DFT results

* boron subphosphide in R-3m, pressure: 6 GPa: r²SCAN volume 8.5 Å3/atom
* MoSeTe in R3m: rVV10 formation energy from the elements -0.34 eV per atom
* IrCuAl2 in P4/mmm: GGA-PBEsol (remark: without LO-TO splitting) highest phonon wavenumber at q = 0 (without LO–TO splitting) 398 1/cm
* V3Mn3Sn2 in Amm2, -1.6% equibiaxial strain in (001): SevenNet-l3i5 (machine-learned potential) total energy per atom referenced to zero strain 4.825 meV atom⁻¹, mean in-plane normal stress in the tension-positive convention -3.348 GPa
* Ag3PS3 in R3c: r²SCAN effective mass of electrons 0.47 m₀
* L12 VPt3: r²SCAN net magnetic moment μ 0.35 Bohr magnetons per atom [measured: saturation moment per atom 0.0253 μB (Cu3Au type, atomically ordered)]
* rhombohedral germanium telluride, -0.8% equibiaxial strain in (11-20): GGA-PBEsol total energy per atom referenced to zero strain 1.065 meV atom⁻¹, mean in-plane normal stress in the tension-positive convention -0.832 GPa
* HfZr2Ti3N6 in Cm, -1.5% equibiaxial strain in (001): r²SCAN maximum first-shell bond length around nitrogen 2.296 Å, strain along the (001) plane normal 0.895 %